First-principles data

compound  symmetry  system  functional  remark  result
reaction Rh(MeCp)(chd)* → Rh(chd)* + (MeCp)* on Rh(111) precovered with 10.2 H per nm²  -  1.57 nm² cell, chd: 1,3-cyclohexadiene  optB88-vdW//rev-vdW-DF2  the same calculation in rev-vdW-DF2 missed its lab check on clean surfaces' barriers; the path may rise further; any barrier to entering the layer is left out; only an estimate, as no saddle converged  energy of the activated complex relative to the reactant in the gas phase -0.74 eV
As dangling bond on an As–As pair whose other back-bonds go to two Ga, near the Al2O3/As-terminated GaAs(001) interface  -  1.6 Å into the GaAs from interface 2, the lower As-terminated (001) face of GaAs against Al2O3, total charge 0, reaction: As• + NH3 → As-NH2 + H  r2SCAN meta-GGA  one path at one site in one model; the released atom ends up bonded, not free; an end point may not be fully relaxed; the bonds that change differ from those named; more than one step, with one saddle converged; the path dips below its start; the reactants have a lower arrangement; not checked against measurements  Ea,fwd 0.41 eV
amorphous oxide of In and Zn in the atomic ratio 1:2  -  O atom (bonded to 1 In and 3 Zn; 3.39 Å from the defect) at interstitial H (charge +1; as a hydroxyl; nearest metals Zn at 2.2 Å, Zn at 2.5 Å, In at 2.6 Å, In at 2.6 Å and In at 2.8 Å)  r2SCAN meta-GGA  not checked against measurements; a learned potential made the glass; without the cell's charged background, about 0.2 eV higher per unit of positive charge; with the core hole its sign may differ  initial-state O 1s binding energy relative to the average for oxygen in the defect-free film -0.18 eV; O 1s BE shift (initial state only, same atom, defective minus pristine) 0.09 eV
clean C54-TiSi2(001)  -  C atom (in C3H9Si; bonded to 3 H and Si, and to Ti of the surface) of reacted SiMe3(OMe) (split into C3H9Si (on Si and Ti) and CH3O (on Ti)), coverage 0.64 × 10¹⁴ cm⁻²  r²SCAN ΔSCF on r²SCAN+rVV10 geometries  not checked against measurements; the thin slab distorts; the surface is metastable, as it has a lower form; other products may be lower  core-level C 1s binding-energy shift (relative to C bonded to 3 H and Si in gaseous SiMe3(OMe), after adding the adsorbate-free surface's work function) -1.56 eV; initial-state part of the C 1s shift (relative to C bonded to 3 H and Si in gaseous SiMe3(OMe), after adding the adsorbate-free surface's work function) 1.11 eV; final-state (screening) part of the C 1s shift (relative to C bonded to 3 H and Si in gaseous SiMe3(OMe), after adding the adsorbate-free surface's work function) -2.67 eV
dehydroxylated α-quartz SiO2(0001) with siloxane bridges  -  etch step (*O)2SiF2 + HCl(g) → (*O)SiClF2 + *OH (HCl breaking the Si-O back bond; once the site has reacted with 2 HF), supercell cross-section 1.44 nm²  transition-state theory on rev-vdW-DF2//r²SCAN+rVV10  r2SCAN+rVV10 missed its lab check on barriers  log10 of the reaction rate per free site in s⁻¹ from the gas phase at 1 Torr and 25 °C -12.9; log10 of the reaction rate per free site in s⁻¹ from the gas phase at 1 Torr and 250 °C -6.5; log10 of the reaction rate per free site in s⁻¹ from the gas phase at 1 Torr and 600 °C -2.9; log10 of the rate constant in s⁻¹ for passage from the adsorbed state through the TS at 25 °C -6.9; log10 of the rate constant in s⁻¹ for passage from the adsorbed state through the TS at 250 °C 0.8
(110) surface of tungsten, initially bare, with 4.7 oxygen atoms added per square nanometer  -  recoil ejection of WO2 from the surface, kick along the outward normal to the group WO2 as a whole with ligands that it shared with its neighbours, which has 10 W-W and 4 O-W bonds to the surface and whose W lies 1.15 Å below the highest atom, 0.85 nm² cell at 0 K  r²SCAN molecular dynamics  not checked against measurements  estimated outward translational energy of the desorbed W atom after a recoil of 14.04 eV 0.13 eV; estimated outward translational energy of the desorbed W atom after a recoil of 14.29 eV 0.56 eV; estimated outward translational energy of the desorbed W atom after a recoil of 15.34 eV 1.91 eV; estimated outward translational energy of the desorbed W atom after a recoil of 23.57 eV 8.60 eV
vapor-phase conversion of BCl3 and GeH3 into BCl2 and GeH3Cl by an abstraction mechanism  -  -  ωB97M-V//ωB97X-D3(BJ)  -  Eckart tunneling correction factor for the highest transition state at 100 °C 1; Eckart tunneling correction factor for the highest transition state at 200 °C 1; Eckart tunneling correction factor for the highest transition state at 300 °C 1; Eckart tunneling correction factor for the highest transition state at 400 °C 1
LaCl3 (10-10)  -  reaction La(acnac)* + Cl* + Hacnac(g) → La(acnac)2* + HCl(g) (acnac = 4-iminopent-2-en-2-olate) at a top La atom (originally bonded to 8 Cl), 1.96 nm^2 surface supercell  rev-vdW-DF2//r²SCAN+rVV10  not checked against measurements  reaction energy of ligand uptake 0.06 eV
SiO2 layer on Si0.75Ge0.25(110) strained to match silicon in-plane  -  Si dangling bond (backed by three Si, a centre of the Pb family) with added Cl near the interface, 0.8 Å deep in Si0.75Ge0.25, measured from interface 2  HSE06 hybrid DFT  one site in one model; the site was built around H, so may be tight; a lower structure may be missing; not checked against measurements  passivation energy ΔE_pass w.r.t. molecular Cl2 at EF − E_VBM = Eg/2 in Si0.75Ge0.25 (< 0 if exothermic) -1.60 eV; ΔE_pass for HCl → 1/2 H2 passivation (exothermic < 0), EF at midgap of Si0.75Ge0.25 -0.62 eV
otherwise clean AlSb(110) surface  -  reaction C2H5* + H* → C2H6(g) (recombinative desorption) at two bonded surface atoms (Al-C2H5 and Sb-H), periodic surface cell, 1.61 nm²  HSE06-D3(BJ)//r²SCAN+rVV10  not checked against measurements  reaction energy including product desorption -0.03 eV; reaction energy with products still adsorbed -0.38 eV; desorption energy E_des (gaseous product) 0.35 eV
Co  Fm-3m, No. 225  pair of nitrogen interstitials, supercell of 108 sites, pair distance 3.66 Å, 1 shared host neighbour, each N with 6 neighbouring Co  PBEsol on rescaled r²SCAN geometries  not checked against measurements  binding energy of the complex (positive if association is favoured) -0.160 eV
bare rutile TiO2(110)  -  ordered monolayer of the thiol C11H24S (R-SH → RS* + H*, R = undecyl, H* on a surface anion), grafting density 5.23 molecules/nm², 2 per simulation cell  optB88-vdW on rev-vdW-DF2 geometries  this kind of calculation missed its lab check; sensitive to the slab's thickness; such changes were mostly too negative; not every molecule is bonded to the surface; protons moved, so the layer isn't quite the equation's product  coating-induced work function change Δφ from the vacuum level shift under flat-band conditions -0.98 eV
C on N's site with added H near the interface of Al2O3 on GaN(0001)  -  1.5 Å from the Al2O3/Ga-face GaN(0001) interface (interface 1), on the GaN side  r2SCAN meta-GGA  one site in one model; one charge is only metastable; includes a wider rearrangement of the stack; its depth differs with its charge; the same calculation in HSE06 missed its lab check  ε(+4/+3) − E_VBM, GaN -0.03 eV; ε(+4/0) − E_VBM, GaN -0.15 eV; ε(+2/+1) − E_VBM, GaN -1.07 eV
dimerized Si(100)-(2×1) with one terminal Si-F bond per dimer atom  -  etch step F2(g) → F (on a further Si) + F (on the site's own Si), with the surface's Si-Si (the named bond) parted (the first reaction of F2 near the Si-Si back bond of (*O)(*Si)(*SiF)SiF; O inserted in one of its back bonds), supercell cross-section 1.18 nm²  r²SCAN+rVV10  its k-points omit Γ, so the gap may be too wide  pre-reaction highest occupied energy level of the slab with respect to vacuum -6.86 eV; LUMO level of the slab before the etch step (E_vac = 0) -5.20 eV
anatase TiO2 with 1 Ga for Ti and 1 Sb for Ti in 16 formula units  -  lowest arrangement found, stress-free, space group Pm, the ideal anatase cell's axes a ≤ b, single domain at 0 K and fixed strain  DFT (PBEsol)  the same calculation in r2SCAN+rVV10 missed its lab check  secant permittivity along b between ±1 MV/cm 55.0; induced polarisation along the b axis at 1 MV/cm, in the stiffer sense 4.76 μC cm⁻²; stored energy density U under an electric field of 1 MV/cm in the less polarizable sense along b 2.37 J/cm³; P_ind along b at 1 MV/cm (softer field polarity) 4.81 μC cm⁻²; dielectric energy density at 1 MV/cm applied in the more easily polarised sense of the b axis 2.40 J/cm³
alpha-Al2O3  -  (C(Al) + Va(Al)) complex, charge +2, spin 2, about C1 symmetry, nucleus: C with 3 O at 1.28 to 1.29 Å, part of the defect, 6.86 Å from the atom with the most spin  r²SCAN on HSE06 geometries  the ground state is unsure  spin density integrated over the atom's Voronoi cell -0.001 electrons